{"compound": "NiPd2Si6 (0001)", "space_group": "P-3m1, trigonal", "method": "the study of adsorption in HSE06 (starting from r2SCAN's structures)", "adsorption energy E_ads of CO calculated with the HSE06 hybrid functional [eV]": -0.60}
{"compound": "manganese aluminate spinel (100)", "space_group": "Fd-3m, cubic", "system": "slab: large", "method": "the study of adsorption in HSE06 (starting from r2SCAN's structures)", "adsorption energy E_ads of CO calculated with the HSE06 hybrid functional [eV]": -0.45}
{"compound": "Bi2CuSbO4(TeO3)2 (010)", "space_group": "P-1, triclinic", "system": "slab: large", "method": "the study of adsorption in HSE06 (starting from r2SCAN's structures)", "adsorption energy E_ads of CO calculated with the HSE06 hybrid functional [eV]": -0.78}
{"compound": "EuF2", "space_group": "Fm-3m", "system": "(111) surface", "method": "the study of adsorption in HSE06 (starting from r2SCAN's structures)", "adsorption energy E_ads of CO calculated with the HSE06 hybrid functional [eV]": -0.14}
{"compound": "wolframite-type NiMoO4", "space_group": "P2/c", "system": "(010) surface, slab: large", "method": "the study of adsorption in HSE06 (starting from r2SCAN+rVV10's structures)", "adsorption energy E_ads of CO calculated with the HSE06 hybrid functional [eV]": -0.40}
{"compound": "Li2ThI6 (11-20)", "space_group": "P-31c, trigonal", "system": "slab: large", "method": "the study of adsorption in HSE06 (starting from r2SCAN+rVV10's structures)", "adsorption energy E_ads of CO calculated with the HSE06 hybrid functional [eV]": -0.25}
{"compound": "KBa2Pu2O6F (100)", "space_group": "Cmc21, orthorhombic", "system": "slab: large", "method": "the study of adsorption in HSE06 (starting from r2SCAN+rVV10's structures)", "adsorption energy E_ads of CO calculated with the HSE06 hybrid functional [eV]": -0.74}
{"compound": "NiPd3Ge4 (012)", "space_group": "P21/m, monoclinic", "method": "the study of adsorption in HSE06 (starting from r2SCAN's structures)", "adsorption energy E_ads of CO calculated with the HSE06 hybrid functional [eV]": -0.89}
{"compound": "rhenium triiodide (001)", "space_group": "Pmmn, orthorhombic", "method": "the study of adsorption in HSE06 (starting from r2SCAN+rVV10's structures)", "adsorption energy E_ads of CO calculated with the HSE06 hybrid functional [eV]": -0.01}
{"compound": "Zn2Mo3O8 (10-10)", "space_group": "P63mc, hexagonal", "system": "slab: large", "method": "the study of adsorption in HSE06 (starting from r2SCAN+rVV10's structures)", "adsorption energy E_ads of CO calculated with the HSE06 hybrid functional [eV]": -0.47}
{"compound": "Ca3GeI2 (010)", "space_group": "C2/m, monoclinic", "method": "the study of adsorption in HSE06 (starting from r2SCAN+rVV10's structures)", "adsorption energy E_ads of CO calculated with the HSE06 hybrid functional [eV]": -1.78}
{"compound": "Na8Au2Te5Cl30 (001)", "space_group": "P-1, triclinic", "system": "slab: large", "method": "the study of adsorption in HSE06 (starting from r2SCAN+rVV10's structures)", "adsorption energy E_ads of CO calculated with the HSE06 hybrid functional [eV]": -0.63}